First-principles data

* L12 NbRu3 (Pm-3m): r2SCAN+rVV10 bulk modulus K 296 GPa
* RuCoPtAg (Pmmm), at 4.5 GPa: DFT (r2SCAN) D(E) averaged from about 0.2 eV below to about 0.2 eV above E_F 0.752 states/eV per atom, Fermi velocity averaged over the Fermi surface 3.885 10⁵ m/s, spin polarization P close to the Fermi level -57.23 %, largest local magnetic moment (spin contribution) 2.216 μB
* Sr5Bi3 (P63/mcm), +2.25% uniaxial strain along [1-100]: PET-OMAD-S (machine-learned potential) strain energy per atom 3.362 meV atom⁻¹, σ (uniaxial, tension positive) 1.236 GPa
* Cu2GaAlTe4 (I-4): DFT-PBEsol E_form -0.27 eV/atom
* ordered Ga0.75Al0.25N (P3m1): DFT-PBEsol volume 11.1 Å³ per atom
* aluminium tantalate (P-4m2): DFT (LDA) softest optical mode frequency at q = 0 (negative if unstable) -78.95 1/cm, average electronic part of the relative permittivity 5.417, polarization-averaged long-wavelength refractive index 2.327, birefringence (n_e − n_o) -0.286
* Sr2ZrHfO6 (P4/mmm), at 4 GPa: HSE06@PBE calculated band gap 5.39 eV
* FeCo2Pt (P2/m): DFT-PBEsol D(E) averaged from about 0.2 eV below to about 0.2 eV above E_F 0.911 states/eV per atom, Fermi velocity averaged over the Fermi surface 2.976 10⁵ m/s, spin polarization P close to the Fermi level -59.50 %, largest local magnetic moment (spin contribution) 2.660 μB
* AlNbO4 (P-4m2), at 10 GPa: DFT-PBE ΔV/V_0 -5.040 %
* WTiV2Se8 (C2/m): DFT-PBE ρ_calc 6.557 g cm⁻³, average nearest-neighbour interatomic distance 2.512 Å, a 12.73 Å, b 6.897 Å, lattice constant c 5.569 Å, conventional-cell β 90.43 deg
* beta-nickel monoaluminide, at 8 GPa: DFT (r2SCAN) a 2.822 Å, ρ_calc 6.328 g cm⁻³, average nearest-neighbour interatomic distance 2.444 Å, shortest Al nearest-neighbour distance 2.444 Å, longest Al bond length in the first coordination shell 2.444 Å, ΔV/V_0 -4.050 %; vs expt.: NiAl (B2 (CsCl type), Pm-3m) at ambient pressure: a = 2.887 Å (stoichiometric); NiAl (B2, Pm-3m) at ambient pressure: density = 5.9 g/cm³ (approximate)
* Zr3Si5C8 (P-4), +1% biaxial strain in the (100) plane: HSE06@PBE calculated band gap 1.14 eV
* Bi3InSe3Te3, sheet: WC (remark: doubtful) CBM depth below vacuum 4.94 eV
* trigonal dilithium hexafluorozirconate, +0.5% biaxial strain in the (0001) plane: SCAN calculated band gap 7.60 eV
* VMoN2 (R-3m): PET-OMAD-S (machine-learned potential) E_form -0.72 eV/atom
* TiGeO4 (Pmn21), on the lattice of SnGeO4: MS2 CBM effective mass 0.42 m0
* ordered CdS0.5Se0.5 (Cm): DFT (LDA) calculated E_g^dir 0.561 eV
* PtPdF8 (C2), -1% uniaxial strain along [100]: HSE06@PBE calculated E_g^dir 2.451 eV
* Mg2TiSiO6 (R3): DFT-PBE a 4.962 Å, lattice constant c 13.72 Å, ρ_calc 3.755 g cm⁻³, average nearest-neighbour interatomic distance 1.871 Å
* wurtzite ZnS (P63mc), +1.5% biaxial strain in the (10-10) plane: PBEsol+D3 calculated band gap 2.09 eV; vs expt.: unstrained ZnS (2H, P63mc): band gap = 3.91 eV (2 K, gap at Gamma)
* ordered AlP0.5As0.5 (R3m): PET-OMat-S (machine-learned potential) volume 22.2 Å³ per atom
* Cd3ZnSSe3 (Cm), +1% biaxial strain in the (001) plane: DFT-PBEsol a 15.67 Å, b 4.192 Å, lattice constant c 7.196 Å, ρ_calc 5.360 g cm⁻³, average nearest-neighbour interatomic distance 2.515 Å, shortest Zn nearest-neighbour distance 2.439 Å
* ordered Ta0.25Nb0.75Bi (Pmm2): PET-OMAD-S (machine-learned potential) bulk modulus K 114 GPa
* GeSnC (P3m1): DFT-PBEsol ρ_calc 6.235 g cm⁻³, average nearest-neighbour interatomic distance 2.164 Å, a 3.294 Å, lattice constant c 11.53 Å, average distance from the Sn site to its first coordination shell 2.148 Å
* K3Br2I (P-6m2), on the lattice of Tl3Br2I: DFT-PBEsol average nearest-neighbour interatomic distance 3.306 Å, mean K-site bond distance (CN = 6) 3.337 Å
* KLaRu2O6 (Amm2), +3.6% biaxial strain in the (001) plane, other dimensions held: MACE-MPA-0 (machine-learned potential) strain energy per atom 34.55 meV atom⁻¹, avg. in-plane stress (+ = tension) 11.33 GPa
* VNbC2 (P-6m2), at 5 GPa: DFT (r2SCAN) calculated band gap 0.00 eV
* Sr2ZrRuO6 (I4/m), +3% biaxial strain in the (001) plane: DFT (r2SCAN) net spin moment 0.20 μB/atom
* Si5CGe4 (R3m): MACE-MPA-0 (machine-learned potential) volume 19.6 Å³ per atom
* Ba5SnO6, sheet: HSE06@PBE (remark: doubtful) CBM depth below vacuum 0.91 eV
* yttrium trifluoride (Pm-3m), started as Pm-3m: DFT-PBEsol a 4.331 Å, ρ_calc 2.983 g cm⁻³, average nearest-neighbour interatomic distance 2.165 Å, shortest Y–X distance (X any atom) 2.165 Å; vs expt.: YF3 (orthorhombic, Pnma): density = 5 g/cm³
* LaAuO2 (P-6m2): SevenNet-0 (machine-learned potential) (remark: doubtful: it relaxed to a cell whose proportions differ from the given one's by over 8%) E_form -1.78 eV/atom